First-principles data

Within DFT-r2SCAN, P at the (21-31) twin boundary in hcp Ru (one solute atom per 0.93 nm²) (remark: only its sign was checked against measurements; the host has moments that may be an artifact) is found to have a Rice-Wang change in the work of separation per solute atom (negative if embrittling) (solute left where the cleavage finds it) of -1.23 eV and a change in the work of separation per area (solute left where the cleavage finds it) of -0.21 J/m².